r²SCAN+U+rVV10 gives CuBiF6 (C2/m) a modulus of the Cu atomic spin moment with SO coupling of 1.20 μB. r²SCAN shifted to the HSE06 gap gives bromopyromorphite (Pb5P3O12Br) a refractive index for 589 nm light polarised normal to the c axis of 2.07 and an index of refraction along c at a wavelength of 589 nm of 2.08. r2SCAN meta-GGA gives InRh3Mg2 (P4/mmm) a spectral width of the hyperbolic regime of 0.00 eV and an average interband ε₂ between 800 and 2500 nm of 19. r2SCAN meta-GGA gives Fe3Ta5 (P6_3/mcm) a worst-axis resistivity scaling figure of merit ρ_0 × λ of 23.5 ×10⁻¹⁶ Ω m² and a degree of spin polarization of the current of 16 %.